crystal; symmetry; method; mixing energy relative to MgTl2ZnF6 and MgIn2ZnF6 in the Fm-3m structure [meV per atom]
cubic ZnInTlMgF6; F-43m, cubic; r²SCAN; -0.174